Computed values

HSE06 hybrid DFT gives an O vacancy near the interface of SiO2 on Si3N4 (model 2) (4.2 Å into the amorphous SiO2 from interface 1, at a site bonded to 2 Si) (remark: one site in one model; shallow levels aren't counted) a Fermi-level-independent charge state in the band gap of amorphous Si3N4 of 0.00 e.